Simulation summary

At the r²SCAN level, Mn6FeZnN2 in #123 shows a mean Bader charge (Mn) of 0.57 e, a mean Bader charge (Fe) of 0.31 e, a mean Bader charge (Zn) of -0.48 e and a mean Bader charge (N) of -1.64 e.